Computed values

We ran PBEsol+DMFT on Cu2FeGeSe4 (Fmm2) and found that its largest lasting moment of a d shell in the paramagnet is 3.022 μB and its largest instantaneous moment of a d shell is 3.124 μB. We ran PBEsol+DMFT on a (1 1 0)-oriented surface of NbRuCu (I4mm) (4.6 Å thick film) and found that its largest lasting moment of a d shell in the paramagnet is 0.157 μB, its largest instantaneous moment of a d shell is 1.747 μB and its mass enhancement of the quasiparticles is 1.141. We ran PBEsol+DMFT on Sr3RhC3P2N (Pm) and found that its largest lasting moment of a d shell in the paramagnet is 0.000 μB and its largest instantaneous moment of a d shell is 1.289 μB. We ran PBEsol+DMFT on Pb2RuBiO6 (P21/c) (remark: not the ground state) and found that its largest lasting moment of a d shell in the paramagnet is 2.347 μB and its largest instantaneous moment of a d shell is 2.666 μB. We ran PBEsol+DMFT on MnAu2Ga (Fm-3m) and found that its largest lasting moment of a d shell in the paramagnet is 3.729 μB and its largest instantaneous moment of a d shell is 3.832 μB. We ran PBEsol+DMFT on TiAsS4 (P2/m) and found that its largest lasting moment of a d shell in the paramagnet is 0.081 μB, its largest instantaneous moment of a d shell is 1.452 μB and its mass enhancement of the quasiparticles is 1.048. We ran PBEsol+DMFT on a (1 0 0)-oriented surface of Ti2ZnAl3 (Cmmm) (3.8 Å thick film) and found that its largest lasting moment of a d shell in the paramagnet is 0.503 μB, its largest instantaneous moment of a d shell is 1.757 μB and its mass enhancement of the quasiparticles is 1.351. We ran PBEsol+DMFT on a substitutional iridium impurity at the platinum site in fct CoPt (12.5% Ir doping) and found that its largest lasting moment of a d shell in the paramagnet is 1.061 μB and its largest instantaneous moment of a d shell is 1.735 μB. We ran PBEsol+DMFT on MgScTiS4 (Imma) and found that its largest lasting moment of a d shell in the paramagnet is 0.817 μB and its largest instantaneous moment of a d shell is 1.523 μB. We ran PBEsol+DMFT on CaCr2HfO6 (R3) and found that its largest lasting moment of a d shell in the paramagnet is 2.908 μB and its largest instantaneous moment of a d shell is 3.049 μB. When a substitutional tin impurity at the gallium site in D03 Fe3Ga (25% Sn doping) is calculated with PBEsol+DMFT, the largest lasting moment of a d shell in the paramagnet is 2.408 μB and the largest instantaneous moment of a d shell is 2.661 μB. We ran PBEsol+DMFT on a substitutional aluminum impurity at the gallium site in NbZn2Ga (P4/mmm) (1 of 8 replaced) and found that its largest lasting moment of a d shell in the paramagnet is 0.077 μB and its largest instantaneous moment of a d shell is 1.726 μB. When VMnFeCo (F-43m) is calculated with PBEsol+DMFT, the largest lasting moment of a d shell in the paramagnet is 2.083 μB and the largest instantaneous moment of a d shell is 2.777 μB. When Ti4CrPd3 (P4/mmm) is calculated with PBEsol+DMFT, the largest lasting moment of a d shell in the paramagnet is 0.405 μB, the largest instantaneous moment of a d shell is 1.965 μB and the mass enhancement of the quasiparticles is 1.300. We ran PBEsol+DMFT on a substitutional manganese impurity at the chromium site in Fe2CrCSn (P4/mmm) (25% Mn doping) and found that its largest lasting moment of a d shell in the paramagnet is 1.293 μB and its largest instantaneous moment of a d shell is 2.266 μB. We ran PBEsol+DMFT on Rh3PtGa2 (P2/m) and found that its largest lasting moment of a d shell in the paramagnet is 0.080 μB and its largest instantaneous moment of a d shell is 1.227 μB.